Computed values

Pd3Cu2Zn in P-3m1 | r2SCAN | interband part of Im ε(ω) at a photon energy of 3 eV 9.8 | interband part of Im ε(ω) at a photon energy of 5 eV 5.2
Y5Fe2Se2 in Cmcm | r2SCAN | number of electrons in occupied 4d states per Y atom 2.1 | barycentre of the filled part of the Y 4d band referenced to the Fermi energy -2.02 eV | number of electrons in occupied 3d states per Fe atom 6.8 | barycentre of the filled part of the Fe 3d band referenced to the Fermi energy -2.18 eV | number of electrons in occupied 4p states per Se atom 4.7 | barycentre of the filled part of the Se 4p band referenced to the Fermi energy -4.59 eV
KNpPuBr6 in P-31c | r2SCAN+U | Js 0.33 T
AuSn2 in R-3m | r2SCAN | interband part of Im ε(ω) at a photon energy of 3 eV 12 | interband part of Im ε(ω) at a photon energy of 5 eV 4.2
Y8Ga3Te4Se in R-3m | r2SCAN+rVV10 | interband ε2 averaged over 800–2500 nm 21
AuGa2Te4 in P-42m | r2SCAN+rVV10 | second-order elastic constant C11 52.3 GPa | second-order elastic constant C12 40.1 GPa | second-order elastic constant C13 29.8 GPa | second-order elastic constant C33 56.2 GPa | second-order elastic constant C44 18.6 GPa | second-order elastic constant C66 14.6 GPa
La2YSb3 in Immm | r2SCAN+rVV10 | electric field gradient (EFG) Vzz at lanthanum nuclei -1.01 ×10²¹ V/m² | electric field gradient asymmetry η at the lanthanum nucleus 0.37 | modulus of the lanthanum nuclear quadrupole coupling e²Qq/h 5.02 MHz | highest NQR transition frequency for La 1.06 MHz | electric field gradient (EFG) Vzz at yttrium nuclei 2.02 ×10²¹ V/m² | electric field gradient asymmetry η at the yttrium nucleus 0.11
Mg2Rh3 in C2/m | r2SCAN | DOS(EF) 0.51 per eV per atom
Na2Ba6Nb2O9(PO4)2 in P-3m1 | r2SCAN | ratio of bulk to shear moduli (K/G) 1.80 | speed of sound (longitudinal) 5.37 km/s | shear sound velocity 3.03 km/s | average elastic wave velocity vm 3.37 km/s | Debye characteristic temperature 409 K | minimum lattice thermal conductivity κ_min 1.1 W/(m K)
Tl2Pb2OsO6 in C2/m | r2SCAN | DOS(EF) 0.18 per eV per atom
Sc2RuIn in P4/mmm | r2SCAN | mean Sc Bader volume 11.3 Å³ | mean Ru Bader volume 25.9 Å³ | mean In Bader volume 28.7 Å³
CoPSe in Pbca | r2SCAN shifted to the HSE06 gap | n(0) 3.98 | ε∞ 15.8 | refractive index at 589 nm 5.28 | static electronic birefringence 0.030 | Δn(589 nm) 0.037 | threshold energy for direct absorption of 1 per micrometer 1.91 eV